First-principles data

## ordered In0.8Ga0.2As in R3m
DFT-PBEsol results
energy of formation: -0.20 eV per atom

## InGaNAs (11-20) in P3m1, film 3.7 angstroms in thickness
DFT-PBEsol results
ionization potential: 5.12 eV

## titanium vanadium oxide TiVO4 in Cmmm, (010) slab, film 9.8 angstroms in thickness
DFT-PBEsol results
mean distance to the nearest neighbour: 1.874 Å
distance between the film's outermost nuclei: 8.871 Å
shortest distance between two atoms: 1.782 Å

## intermetallic ZrTa2 (100) in I4/mmm, film 8.4 angstroms in thickness
DFT-PBEsol results
density of states within about 0.2 eV of the Fermi level: 1.356 states/eV per atom

## Co2Cu3 in Immm
DFT-PBEsol results
volume: 10.9 Å³ per atom

## magnesium phosphide Mg3P2 in Pn-3m, (111) slab, film 6.9 angstroms in thickness
PET-OMAD-S+D3(BJ) (machine-learned potential) results
surface energy: 0.71 J/m²

## CuInPI in I212121
DFT-HSE06 results
calculated widest gap near the Fermi level: 1.042 eV
calculated gap between filled and empty levels: 1.042 eV

## scandium magnesium zinc oxide Sc4MgZnO8 in F-43m
DFT-HSE06 results
calculated band gap: 5.44 eV

## Al4BSb5 (100) in Imm2, film 4.2 angstroms in thickness
DFT-PBE results
ionization potential: 5.10 eV

## ruthenium nickel silicide RuNiSi4 in P4/mmm
vdW-DF-cx results
density of states within about 0.4 eV of the Fermi level: 0.352 states/eV per atom

## TaVO5 in P21/m, (010) surface, 9.4 Å film
PET-MAD-S 1.6 (machine-learned potential) results
surface energy: 0.73 J/m²

## Ge2SiN4 in Cc, neutral vacant germanium site (site 2 of 2), 28-atom host supercell, chemical potentials taken from the elemental phases
PW91 results
remark: doubtful: it includes the strain energy of another functional's geometry
defect formation energy: 7.02 eV